Computed values

## ordered BiSbTe0.5Se2.5, 2D sheet
PBEsol+D3 results
electron affinity: 4.87 eV

## RbSnBi [P63mc], neutral tin-site vacancy (V(Sn)), 24-site supercell
r²SCAN results
calculated gap between filled and empty levels: 0.000 eV

## W2MoS6 [Cm], 2D sheet, 2-layer
rev-vdW-DF2 results
cleavage energy: 0.38 J/m2

## ScFeAl2 [P4/mmm]
DFT-LDA results
density of states within about 0.2 eV of the Fermi level: 1.066 states/eV per atom
mean Fermi velocity: 2.495 10⁵ m/s
largest spin moment on one atom: 0.028 μB

## Mn2NiPd [P4/mmm]
DFT-LDA results
remark: doubtful: it includes the strain energy of another functional's geometry
energy of mixing from MnPd and MnNi in the P4/mmm structure: 56.38 meV/atom

## Pb2SnSeTe2 [P3m1], (11-20)-oriented surface, t_film = 8.9 Å
SCAN results
ionization energy: 4.75 eV

## Li2YO6I [R-3], (11-20)-oriented surface, t_film = 7.7 Å
HSE results
calculated band gap: 2.68 eV

## Mg2AgInS4 [I-42m], substitutional gallium impurity at the magnesium site (Ga(Mg)), sublattice concentration 1/10
PET-OMat-S (machine-learned potential) results
substitution energy: 1.85 eV

## TaW2ReSe8 [Pmm2]
PBEsol+SOC results
net magnetic moment: 0.00 μB/atom

## Ti2Cu3Al [P63/mmc]
r2SCAN+D3(BJ) results
density of states within about 0.4 eV of the Fermi level: 0.631 states/eV per atom
spin polarisation near the Fermi level: 11.79 %
largest spin moment on one atom: 1.199 μB

## HfMoO4 [I41/amd], (110)-oriented surface, t_film = 3.5 Å
r2SCAN+D3(BJ)-ATM results
net magnetic moment: 0.33 μB/atom

## TiVSn2S8 [C2/m]
r²SCAN results
density of states within about 0.4 eV of the Fermi level: 0.249 states/eV per atom
spin polarisation near the Fermi level: 52.89 %
largest spin moment on one atom: 1.047 μB

## WP2 [Cmc21], Zn substituting for W, 1 in 12
vdW-DF-cx results
remark: doubtful: it includes the strain energy of another functional's geometry
substitution energy: 2.69 eV

## delafossite LaCuO2 [R-3m], Eu substituting for La, 6.25% Eu
r²SCAN results
net spin moment of the cell: 6 μB
largest spin moment on one atom: 6.174 μB

## V3Se3S [Cm]
MACE-MPA-0 (machine-learned potential) results
remark: doubtful: it relaxed to a cell whose proportions differ from the given one's by over 8%
shear modulus (Hill average): 49.21 GPa
Young's modulus (Hill average): 117.7 GPa
highest zone-centre vibration of the computed cell: 334.2 cm⁻¹
energy of mixing from V3Se4 and V3S4 in the C2/m structure: -2.147 meV/atom
Poisson's ratio (Hill average): 0.195
longitudinal speed of sound in a polycrystal: 4.787 km/s

## YGe [Pnma], (100) surface, 3.9 Å film
HSE results
remark: doubtful: it includes the strain energy of another functional's geometry
surface energy: 1.67 J/m2